Computed values

Formula, Symmetry, Case, Method, Remark, D(E) averaged from about 0.2 eV below to about 0.2 eV above EF [states/eV per atom]
TiIrCoAl, "P4mm, no. 99", "(110) surface, film thickness 10.6 Å", r²SCAN, -, 0.394
VWGeSi3, "P4mm, no. 99", "(110) surface, film thickness 6.8 Å", LDA, -, 0.867
Pt2B, -, "(010) surface slab, thickness of about 8 Å, with substitution of the outermost Pt by Ni", PBEsol, -, 0.514
Ti2VMo2, -, "(0001) surface slab, thickness ≈ 14 Å, indices referred to the ordered cell", PBEsol, -, 1.232
Sc5GeTe4, "I4/m, no. 87", -, HSE12s+SOC, -, 0.503
Sc2RhGa3, P63/mmc, "(10-10) surface, 13.6 Å film", PBEsol, -, 0.562
SrScPt2Zn, "I-4m2, no. 119", -, r²SCAN, -, 0.489
Ta8Ru, "I4/mmm, no. 139", "(100) surface, film thickness 9.7 Å", PBEsol, -, 0.997
In4GaTe3Se2, "R3m, no. 160", -, LDA, doubtful, 0.386
Ta3WRu2, -, "(101) film, about 9 Å thick ({310} on the underlying cubic axes)", HSE03, -, 0.607
Ta2RuPt, "C2/m, no. 12", "(001) surface, film thickness 14.5 Å", PBEsol, -, 0.855
MgAuSb, -, "(110) surface slab, thickness ≈ 11 Å, indices referred to the ordered cell, Zn substituted for the outermost Mg", PBEsol, -, 0.218
Sr2CaAu2, "P4/mbm, no. 127", "(100) surface, film thickness 12.1 Å", MS-PBEl, -, 0.619
SrAgCu, I-4m2, "(100) surface, 8.5 Å film", HISS, -, 0.461
Mg3PtAu2, "P4/mmm, no. 123", "(110) surface, film thickness 6.7 Å", WC, -, 0.309
BaGa3, "P6_3/mmc, no. 194", "(10-11) surface, film thickness 14.5 Å", PBEsol, -, 0.534